Computed values

Within hybrid DFT (HSE06), Mg on C's site next to a vacancy of C in C [Fd-3m] (charge -1, spin 3/2, about C2h symmetry, nucleus: C with 4 C at 1.54 to 1.55 Å, 2.42 Å from the atom with the most spin, mean of 4 alike) (remark: the ground state is unsure) is found to have an isotropic ¹³C hyperfine coupling a of 7.96 MHz, an axial ¹³C hyperfine coupling b (A∥ = a + 2b) of 1.43 MHz, a net spin on the atom (in its Voronoi cell) of 0.030 electrons, a net s spin on the atom (in its PAW sphere) of 0.004 electrons and a net p spin on the atom (in its PAW sphere) of 0.020 electrons.
P on Si's site next to interstitial H in 3C-SiC [F-43m] (3C polytype, charge +1, spin 1/2, about C3v symmetry, nucleus: C with 4 Si at 1.86 to 1.89 Å, 4.37 Å from the atom with the most spin, mean of 3 alike) was studied in PBEsol on HSE06 geometries (remark: this charge is never the stable one), where its isotropic ¹³C hyperfine coupling a equals 24.9 MHz, its axial ¹³C hyperfine coupling b (A∥ = a + 2b) equals 1.51 MHz and its net spin on the atom (in its Voronoi cell) equals 0.018 electrons.